First-principles data

We ran PBEsol on r2SCAN+rVV10 geometries on a shorted capacitor of wurtzite AlN (0001) between Ti-ended TiN(111) electrodes (8 cation planes thick, rock-salt TiN strained to fit the film, abrupt single-domain model, with 2/3 N added for each outermost cation at its top interface, polarized away from the top interface) (remark: the same calculation in HSE06 missed its lab check; an electrode reconstructed) and found that its Schottky barrier for electrons Φ_Bn (P away from the contact) is 2.68 eV, its electron barrier Φ_e at the interface with positive bound polarization charge is 2.11 eV, its hole injection barrier at the electrode from which the polarization points away is 1.52 eV and its depth of the valence-band maximum below the electrode Fermi level (P toward the interface) is 2.09 eV.

We ran HSE06 on r2SCAN geometries on a Zn atom (bonded to 4 O; 3.98 Å from the defect) at an O vacancy holding one H (charge +1; as H on metal; the missing O was bonded to 4 Zn; nearest metals Zn at 1.7 Å, Zn at 1.9 Å, Zn at 2.1 Å, Zn at 2.4 Å and Zn at 3.4 Å) in amorphous ternary oxide containing gallium and zinc in a mole ratio of 1 to 2 (remark: such values missed their lab check; a learned potential made the glass) and found that its C_Q(⁶⁷Zn) is 34.7 MHz.

When aq. ClO⁻ oxidation of Ge(OH)₃-SiH₃ (Ge-Si bond, cluster model for SiGe) (with 3 extra water molecules treated explicitly, 1 mol L⁻¹ etchant, oxidation via a multistep mechanism) is calculated with ωB97M-V/SMD//B3LYP-D4 (remark: this method missed its lab check; the change with temperature is unreliable; only the oxidant's O transfer was searched, and its Cl transfer may be much faster; ωB97M-V's barriers for Ge and SiGe are far above those from measured etch rates), the Gibbs free energy of activation ΔG‡ at 80 °C for the greatest climb from the reactants or any previously reached minimum is 44.2 kJ/mol and the log10(k_Eyring/s⁻¹) per bond at 80 °C with 1 mol/L etchant is 6.3.

When B on the Si site next to Mg on the Si site (BSi–MgSi) in 4H-silicon carbide (space group P6₃mc, no. 186) (4H polytype, charge -2, spin 1/2, on the quasi-cubic site of Si and the quasi-cubic site of Si, about C1 symmetry, nucleus: C with 1 B at 1.78 Å and 3 Si at 1.88 to 1.90 Å, 2.63 Å from the atom with the most spin) is calculated with HSE06, the carbon-13 contact hyperfine coupling is 53.5 MHz, the axial component b of the carbon-13 hyperfine tensor (A∥ = a + 2b) is 8.28 MHz, the Voronoi spin population of the atom is 0.083 electrons, the spin-up minus spin-down s occupation in the atom's PAW sphere is 0.009 electrons and the N_p↑ − N_p↓ in the atom's PAW sphere is 0.046 electrons.

When one impact of a neutral 25 eV Ar atom on initially bare monoclinic HfO2(-111), after adding 10.7 HCl per nm² (normal impact, in-plane distance from the aim point 1.65 Å for Cl (depth 1.4 Å) and 0.67 Å for H (depth 4.0 Å), sample at 0 K, depths referenced to the topmost host atom, negative outward) is calculated with r2SCAN molecular dynamics (remark: one trajectory, not a mean), the projectile d_NN (t = 36.9 fs) is 2.86 Å, the projectile d_NN (t = 42.9 fs) is 2.45 Å, the projectile d_NN (t = 79.1 fs) is 1.85 Å, the projectile d_NN (t = 183.7 fs) is 1.98 Å, the projectile d_NN (t = 365.9 fs) is 2.92 Å and the projectile d_NN (t = 504 fs) is 3.68 Å.

When one HCl molecule in a-SiO₂ (normal density, bond-switching model) (site of lowest insertion energy in one supercell, nearest atom of the unperturbed glass 2.74 Å from its center, tightest contact H–O 1.74 Å) is calculated with r2SCAN on r2SCAN+rVV10 geometries (remark: not checked against measurements; the glass is a bond-switching model), the solution energy E_sol (gas-phase reference, negative = bound) is -0.11 eV.

We ran harmonic transition-state theory on optB88-vdW//rev-vdW-DF2 on the reaction Ru(CH2CHCHCH2)(CO)3* → Ru(CO)3* + CH2CHCHCH2* on Ru(0001) (remark: the same calculation in rev-vdW-DF2 missed its lab check on barriers; a ligand is bound by another atom than usual) and found that its log10 k_f(200 °C) in s⁻¹ is 10.3, its log10 k_f(300 °C) in s⁻¹ is 10.8, its log10 k_f(400 °C) in s⁻¹ is 11.2 and its log10 of the reverse rate constant in s⁻¹ at 300 °C, per site at unit coverages is 9.8.

When gaseous MoO2(NH2)2 is calculated with ωB97X-D3(BJ), the magnitude of the dipole moment is 3.90 D.

When lead diffusion along the CSL heterointerface of Rh(111) and Al-terminated α-phase Al₂O₃(0001) (near-coincidence 3:1 cell, rotated through 30°, Al₂O₃ layer under -2.2% and -2.2% in-plane strain) is calculated with r²SCAN (remark: this method missed its lab check; an idealized interface; the cell's two interfaces act on each other across the thin layer), the solute segregation energy from the preferred site in bulk rhodium (negative for binding) is -1.23 eV.

We ran binary-encounter-Bethe (BEB) theory on G0W0 levels//ωB97X-D3(BJ) on gaseous GeMe4 (name: tetramethylgermane) (remark: not checked against measurements) and found that its Maxwellian electron-impact ionization rate coefficient at T_e = 2 eV is 3.6e-16 m³/s, its Maxwellian electron-impact ionization rate coefficient at T_e = 3 eV is 3.2e-15 m³/s, its Maxwellian electron-impact ionization rate coefficient at T_e = 5 eV is 2.2e-14 m³/s and its Maxwellian electron-impact ionization rate coefficient at T_e = 10 eV is 1.2e-13 m³/s.

We ran r²SCAN on an O atom (bonded to 3 Ga; 2.97 Å from the defect) at an O vacancy (charge +2; the missing O was bonded to 3 Ga; nearest metals Ga at 2.4 Å, Ga at 2.7 Å, Ga at 2.8 Å, Ga at 3.0 Å and Ga at 3.0 Å) in Ga₂O₃ (amorphous) (remark: not checked against measurements; a learned potential made the glass; without the cell's charged background, about 0.2 eV higher per unit of positive charge; with the core hole its sign may differ) and found that its initial-state O 1s core-level binding energy shift relative to the O average in the defect-free film is -0.33 eV and its initial-state contribution to the O 1s binding energy shift, referenced to the same atom with no defect present is 0.01 eV.

When a surface Ta atom (bonded to 5 N, and to Cl and Zr of the adsorbate; 0.5 Å below the adsorbate-free surface's top heavy atom; one of 2 alike) beside intact adsorbed ZrCl4 on bare cubic TaN(100), distorted (coverage 0.65 per nm²) is calculated with PBEsol ΔSCF on r2SCAN+rVV10 geometries (remark: its lab check passed, but had no case like this; the thin slab distorts; the surface is metastable, as it has a lower form; the slab is probably too thin, so it may be 0.4 eV off; its calibration, in a metal, may not carry over), the Ta 4f7/2 BE (vs. E_F, one-point calibration to experiment) is 23.69 eV.

When C on the P site next to C on the P site (CP–CP) in InP (indium(III) phosphide) (charge +1, spin 1/2, about Cs symmetry, nucleus: P with 4 In at 2.54 to 2.61 Å, 4.88 Å from the atom with the most spin, mean of 2 alike) is calculated with DD-PBE0 on HSE06 geometries (remark: this charge is never the stable one), the Voronoi spin population of the atom is 0.031 electrons.

We ran r2SCAN with HSE06 band edges on Se on the O site (SeO) in yttrium aluminum garnet (Y₃Al₅O₁₂) (remark: a charge may not be stable; the host's gap may be too narrow) and found that its double donor level (2+/1+) above E_v is 2.09 eV, its double donor level (2+/1+) below E_c is 4.16 eV, its donor level (1+/0) above E_v is 2.22 eV and its donor level (1+/0) below E_c is 4.04 eV.

We ran r2SCAN ΔSCF on r2SCAN+rVV10 geometries on an O atom (in Cl2MoO2; bonded to Mo) of reacted MoO2Cl2 (turned into Cl2FMoO2 (with F from the slab, on F and Ga)) on GaN(10-10), with one F on each top Ga and one H on each top N (coverage 1.01 × 10¹⁴ cm⁻²) (remark: not checked against measurements; other products may be lower) and found that its O 1s BE shift (reference: O attached to Mo in MoO₂Cl₂ vapor) is -0.82 eV, its initial-state contribution to the O 1s core-level shift relative to O bonded to Mo in gas-phase MoO₂Cl₂ is 0.60 eV and its final-state relaxation contribution to the O 1s chemical shift from oxygen bonded to molybdenum in the free MoO₂Cl₂ molecule is -1.42 eV.

We ran r2SCAN+rVV10 on initially bare hexagonal La2O3(0001), after adsorbing 7.5 HCl per nm² (1.20 nm² cell) (remark: a rebuilt layer, which a real surface needn't reach) and found that its initial mean Bader charge of surface O later bonded to 1 added H is -1.39 e, its final-state mean Bader charge of surface oxygen bonded to 1 added H is -1.33 e, its avg. O-La back bond length, surface before modification, intact bonds, surface O with 1 added H is 2.468 Å and its mean O–La back-bond length after modification, intact back bonds of surface O bonded to 1 added H is 2.555 Å.

When the gas-phase dissociative electron attachment e⁻ + WCl5(NMe3) → WCl4(NMe3) + Cl⁻ is calculated with ωB97M-V//ωB97X-D3(BJ) (remark: not checked against measurements), the 0 K thermochemical limit for the reaction is -1.22 eV.

When the recoil ejection of OH from the surface of hydroxylated α-Al2O3(0001), with 5.1 terminal OH and 5.1 bridging OH per nm² (OH with 1 O-Al bond to the surface given a translational kick straight out along the normal, its O starting 0.61 Å under the highest atom, in a 1.37 nm² cell at 0 K) is calculated with RPBE on r2SCAN geometries (remark: not checked against measurements), the energy cost of removing a neutral OH group with both fragment and surface held rigid is 5.62 eV.

We ran rev-vdW-DF2//r2SCAN+rVV10 on the reaction N-Si(NCO)3* + NH3 → N-Si(NCO)2(NH2)* + HNCO (co-reactant's ligand exchange; following N-H* + Si(NCO)4 → N-Si(NCO)3* + HNCO; the grafted Si is bonded to one NH of the surface) on β-phase Si₃N₄(0001) at coverages of 6.0 NH₂ nm⁻² and 6.0 NH nm⁻² (A_cell = 1.50 nm²) (remark: r2SCAN+rVV10 missed its lab check on barriers; a higher saddle may lie on the way) and found that its transition-state energy above the adsorbed reactants is 0.47 eV and its energy of the transition state with respect to the infinitely separated reactants is 0.16 eV.

We ran r2SCAN+rVV10 on rev-vdW-DF2 geometries on an ordered monolayer of the phosphonic acid C6H6F9O3P (R-PO(OH)2 → RPO3H* + ½ H2, R = 1H,1H,2H,2H-perfluorohexyl) on bare Co(0001) (3.81 molecules per nm², 2 per cell) (remark: not checked against measurements; uncertain by about 0.2 μB) and found that its adsorption-induced change in the spin magnetic moment of the ferromagnetic slab is 0.4 μB per molecule.

We ran PBEsol ΔSCF on r2SCAN geometries on substitutional Mn in C (space group Fd-3m) (charge -1, atom: C with 3 C at 1.51 Å and 1 Mn at 1.74 Å, 1.7 Å from the defect) (remark: such values missed their lab check; one k-point can split like atoms by about 0.3 eV) and found that its change in carbon 1s binding energy from its perfect-crystal value is -2.73 eV.

We ran r2SCAN ΔSCF on HSE06 geometries on a C atom (bonded to 3 Si at 1.79 to 1.81 Å; 2.8 Å from the defect's centre; 0.8 Å into the 4H-SiC from the interface) at C on Si's site (charge -1; spin moment 1 μB; 2.3 Å into the 4H-SiC from the interface) in a stack of SiO₂/4H-SiC(11̄00) (remark: atoms' shifts narrowly missed their lab check; one small model of the interface; the mean of any spin-split line) and found that its C 1s binding energy minus its average over interior sites of the 4H-SiC without the defect is -2.20 eV.

We ran optB88-vdW on rev-vdW-DF2 geometries on an ordered monolayer of the amine C8H19N (R-NH2 → RNH2*, R = octyl) on bare ZrN(100) (3.18 molecules per nm², 1 per cell) (remark: not checked against measurements) and found that its ΔE_rxn per molecule (vs uncoated surface + gas, negative if favourable) is -1.89 eV.

We ran ωB97X-D3(BJ) on the gas-phase ligand exchange between Mo(N(CH₃)₂)4 and SiH₂Cl₂ yielding Mo(N(CH₃)₂)3(SiHCl₂) and HN(CH₃)₂ and found that its ΔS_TS (298 K, 1 bar, singlet, step 2 of 2, vs. separated reactants) is -171.2 J/(mol K) and its zero-point energy contribution to the transition-state enthalpy relative to the separated reactants (singlet pathway, step 2 of 2) is 14.1 kJ/mol.

We ran LC-ωPBE-D3(BJ)/SMD//B3LYP-D4 on the aqueous SiH(GeH₃)₂-OH + H₃PO₄ reaction (Si–O cleavage, SiGe cluster model) (adduct-free direct pathway, 1 M etchant, 3 added explicit waters) (remark: this method missed its lab check) and found that its Gibbs free energy of the reactant complex relative to the separated reactants at 25 °C is 15.7 kJ/mol, its TS ΔG relative to infinitely separated reactants, Si-O bond formation, Si-O bond cleavage and H transfer, 25 °C is 53.3 kJ/mol and its ΔG(separated reactants → product complex) at 25 °C is 2.6 kJ/mol.

We ran r²SCAN on P trapped at a vacancy of Mo in MoSi2 (space group I4/mmm) (P next to 7 Si and 1 Mo) and found that its partial charge on phosphorus from Bader analysis is -1.37 e and its Bader atomic volume of phosphorus is 17.3 Å³.

When Mn migration by the vacancy mechanism in RhAl (space group Pm-3m) (on Al's site, paired with a vacancy of Al, rich limits set by the pure elements or spontaneous vacancies, ignoring other compounds) is calculated with optB86b-vdW on r2SCAN geometries (remark: the same calculation in r2SCAN missed its lab check; diffusion in real samples may be far faster), the activation energy for diffusion including vacancy formation in the rhodium-rich limit is 2.61 eV and the activation energy for diffusion including vacancy formation in the aluminum-rich limit is 4.34 eV.

We ran HSE06 on an O vacancy near the HfO₂/SiO₂/Si₀.₇₅Ge₀.₂₅(001) interface (Si₀.₇₅Ge₀.₂₅ strained to Si) (1.2 Å into the amorphous SiO2 from interface 1, the upper (001) face of Si0.75Ge0.25 against SiO2, total charge 0, reaction: Si-Si + HF → Si-F + H-Si) (remark: one path at one site in one model; may include a change elsewhere in the stack; not checked against measurements) and found that its IS energy referenced to the separated reactants, neutral site and gas-phase HF is -0.14 eV, its energy of the transition state with respect to the neutral site plus free HF is 0.83 eV and its energy of the final state with respect to the neutral site plus free HF is -2.54 eV.

We ran LC-ωPBE-D3(BJ)/SMD//B3LYP-D4 on hydrolysis of the Zn–Se bond in the ZnSe cluster model Zn(OH)(H₂O)₂-SeH by H2O in aqueous solution (3 extra explicit H2O, pure water, hydrolysis reaction) (remark: this method missed its lab check; the change with temperature is unreliable; the metal has fewer neighbors than in many solids, so may react far more easily than its film; the metal may hold too few waters; ωB97M-V's barriers on metals are below measured ones) and found that its log10 of the reaction rate per bond in 1/s from the Eyring equation for pure water at 80 °C is 4.7 and its log10 of the reaction rate per bond in 1/s from the Eyring equation for pure water at 160 °C is 4.5.

When BH₂ adsorbate on Rh(111) with a preadsorbed Me-amd density of 2.5 nm⁻² (1.57 nm² cell, Me-amd: N,N'-dimethylacetamidinate) is calculated with rev-vdW-DF2, the nearest surface Rh distance from adsorbate B is 2.10 Å, the nearest surface Rh distance from adsorbate H is 1.65 Å and the largest B-H bond length inside the adsorbate is 1.45 Å.

When the recoil ejection of F from the surface of fluorinated bixbyite In2O3(111), with 3.4 bridging F per nm² (kick 25° from the outward normal at a random open azimuth to the F atom, which has 2 F-In bonds to the surface and is outermost, 1.78 nm² cell at 0 K) is calculated with r2SCAN+rVV10 on r2SCAN geometries (remark: not checked against measurements), the frozen-geometry removal energy E_rem of neutral F is 5.24 eV.

We ran r²SCAN on monolayer In₂SeTe₂ in the α-In₂Se₃ structure with atomic sequence Se–In–Te–In–Te from bottom to top (AbCaB structure with sixfold metals and centred central anion on the polar form's lattice, measured from the polar form whose fourfold metal lies below) (remark: not checked against measurements; rough, as the gap is nearly or fully closed) and found that its ΔE relative to the polar phase is 159.11 meV per 5-atom cell.